Compound & Space group & Method & Result \\
\hline
CuSe3Br & #53 & r2SCAN with spin–orbit coupling & spin splitting of the valence band 0.00 meV; VB spin-splitting coefficient α 0.00 eV Å; spin splitting of the conduction band 0.00 meV; spin-splitting coefficient α for conduction electrons 0.00 eV Å \\
krauskopfite (BaSi2O4(OH)2·2H2O) & - & r2SCAN with spin–orbit coupling & spin splitting of the valence band 0.00 meV; VB spin-splitting coefficient α 0.00 eV Å; spin splitting of the conduction band 0.00 meV; spin-splitting coefficient α for conduction electrons 0.00 eV Å \\
ZrHSCl & #160 & r2SCAN with spin–orbit coupling & spin splitting of the valence band 57 meV; spin splitting of the conduction band 38 meV \\
Ba2ScNbS6 & #166 & r2SCAN with spin–orbit coupling & spin splitting of the valence band 0.00 meV; VB spin-splitting coefficient α 0.00 eV Å; spin splitting of the conduction band 0.00 meV; spin-splitting coefficient α for conduction electrons 0.00 eV Å \\
Hf2CoIrBi2 & #6 & r2SCAN with spin–orbit coupling & spin splitting of the valence band 0.00 meV; VB spin-splitting coefficient α 0.10 eV Å; spin splitting of the conduction band 0.00 meV; spin-splitting coefficient α for conduction electrons 0.14 eV Å \\
YP5O14 & C2/c & r2SCAN with spin–orbit coupling & spin splitting of the valence band 0.00 meV; VB spin-splitting coefficient α 0.00 eV Å; spin splitting of the conduction band 0.00 meV; spin-splitting coefficient α for conduction electrons 0.00 eV Å \\
CuMg2AlSe4 & I-42m & r2SCAN with spin–orbit coupling & spin splitting of the valence band 9 meV; VB spin-splitting coefficient α 0.13 eV Å; spin splitting of the conduction band 0.00 meV \\
C18H42B20 & P-1 & r2SCAN with spin–orbit coupling & spin splitting of the valence band 0.00 meV; VB spin-splitting coefficient α 0.00 eV Å; spin splitting of the conduction band 0.00 meV; spin-splitting coefficient α for conduction electrons 0.00 eV Å \\
Pb2ZrTiO6 & #8 & r2SCAN with spin–orbit coupling & spin splitting of the valence band 14 meV; VB spin-splitting coefficient α 0.44 eV Å; spin splitting of the conduction band 9 meV; spin-splitting coefficient α for conduction electrons 0.21 eV Å \\
PdPtCl6 & #12 & r2SCAN with spin–orbit coupling & spin splitting of the valence band 0.00 meV; VB spin-splitting coefficient α 0.00 eV Å; spin splitting of the conduction band 0.00 meV; spin-splitting coefficient α for conduction electrons 0.00 eV Å \\
SrPt2S4 & #11 & r2SCAN with spin–orbit coupling & spin splitting of the valence band 0.00 meV; VB spin-splitting coefficient α 0.00 eV Å; spin splitting of the conduction band 0.00 meV; spin-splitting coefficient α for conduction electrons 0.00 eV Å \\
Ca11InSb9 & #45 & r2SCAN with spin–orbit coupling & spin splitting of the valence band 8 meV; spin splitting of the conduction band 6 meV \\
NaTl2GaF6 & #225 & r2SCAN with spin–orbit coupling & spin splitting of the valence band 0.00 meV; VB spin-splitting coefficient α 0.00 eV Å; spin splitting of the conduction band 0.00 meV; spin-splitting coefficient α for conduction electrons 0.00 eV Å \\
YCuSnS3 & #11 & r2SCAN with spin–orbit coupling & spin splitting of the valence band 0.00 meV; VB spin-splitting coefficient α 0.00 eV Å; spin splitting of the conduction band 0.00 meV; spin-splitting coefficient α for conduction electrons 0.00 eV Å \\
C6H14N4O6Zn & #2 & r2SCAN with spin–orbit coupling & spin splitting of the valence band 0.00 meV; VB spin-splitting coefficient α 0.00 eV Å; spin splitting of the conduction band 0.00 meV; spin-splitting coefficient α for conduction electrons 0.00 eV Å \\
Li6HO(PO4) & #216 & r2SCAN with spin–orbit coupling & spin splitting of the valence band 0.00 meV; spin splitting of the conduction band 0.00 meV \\
C7H7ClN4 & #14 & r2SCAN with spin–orbit coupling & spin splitting of the valence band 0.00 meV; VB spin-splitting coefficient α 0.00 eV Å; spin splitting of the conduction band 0.00 meV; spin-splitting coefficient α for conduction electrons 0.00 eV Å \\
ZnO & R3m & r2SCAN with spin–orbit coupling & spin splitting of the valence band 0.00 meV; spin splitting of the conduction band 0.00 meV \\
Tl2H2Te & #166 & r2SCAN with spin–orbit coupling & spin splitting of the valence band 0.00 meV; VB spin-splitting coefficient α 0.00 eV Å; spin splitting of the conduction band 0.00 meV; spin-splitting coefficient α for conduction electrons 0.00 eV Å \\
K2LiGeCl5 & #36 & r2SCAN with spin–orbit coupling & spin splitting of the valence band 1 meV; spin splitting of the conduction band 3 meV \\
Sr3ZrTi2O9 & #164 & r2SCAN with spin–orbit coupling & spin splitting of the valence band 0.00 meV; VB spin-splitting coefficient α 0.00 eV Å; spin splitting of the conduction band 0.00 meV; spin-splitting coefficient α for conduction electrons 0.00 eV Å \\
CsCuTe & #12 & r2SCAN with spin–orbit coupling & spin splitting of the valence band 0.00 meV; VB spin-splitting coefficient α 0.00 eV Å; spin splitting of the conduction band 0.00 meV; spin-splitting coefficient α for conduction electrons 0.00 eV Å \\
In2PoSe2 & I41md & r2SCAN with spin–orbit coupling & spin splitting of the valence band 4 meV; VB spin-splitting coefficient α 0.21 eV Å; spin splitting of the conduction band 150 meV; spin-splitting coefficient α for conduction electrons 1.9 eV Å \\
LiSn2F5 & #9 & r2SCAN with spin–orbit coupling & spin splitting of the valence band 5 meV; spin splitting of the conduction band 37 meV \\
C14H11O4Rb & #15 & r2SCAN with spin–orbit coupling & spin splitting of the valence band 0.00 meV; VB spin-splitting coefficient α 0.00 eV Å; spin splitting of the conduction band 0.00 meV; spin-splitting coefficient α for conduction electrons 0.00 eV Å \\
Fr2SnBrCl5 & #107 & r2SCAN with spin–orbit coupling & spin splitting of the valence band 0.00 meV; spin splitting of the conduction band 0.00 meV \\
BaAl2Se2S2 & Cccm & r2SCAN with spin–orbit coupling & spin splitting of the valence band 0.00 meV; VB spin-splitting coefficient α 0.00 eV Å; spin splitting of the conduction band 0.00 meV; spin-splitting coefficient α for conduction electrons 0.00 eV Å \\
Sc2(SeO3)2(SeO4) & #14 & r2SCAN with spin–orbit coupling & spin splitting of the valence band 0.00 meV; VB spin-splitting coefficient α 0.00 eV Å; spin splitting of the conduction band 0.00 meV; spin-splitting coefficient α for conduction electrons 0.00 eV Å \\
ordered Ba3As1.5P0.5 & #14 & r2SCAN with spin–orbit coupling & spin splitting of the valence band 0.00 meV; VB spin-splitting coefficient α 0.00 eV Å; spin splitting of the conduction band 0.00 meV; spin-splitting coefficient α for conduction electrons 0.00 eV Å \\
RaTiTeO6 & P-31c & r2SCAN with spin–orbit coupling & spin splitting of the valence band 0.00 meV; VB spin-splitting coefficient α 0.00 eV Å; spin splitting of the conduction band 0.00 meV; spin-splitting coefficient α for conduction electrons 0.00 eV Å \\
Fr2LuAgF6 & #225 & r2SCAN with spin–orbit coupling & spin splitting of the valence band 0.00 meV; VB spin-splitting coefficient α 0.00 eV Å; spin splitting of the conduction band 0.00 meV; spin-splitting coefficient α for conduction electrons 0.00 eV Å \\
Ba5Sb4 & Cmce & r2SCAN with spin–orbit coupling & spin splitting of the valence band 0.00 meV; VB spin-splitting coefficient α 0.00 eV Å; spin splitting of the conduction band 0.00 meV; spin-splitting coefficient α for conduction electrons 0.00 eV Å \\